{"formula": "CsPaO3", "sg": "Pm-3m", "xc": "HSE", "calculated E_gap [eV]": 4.80}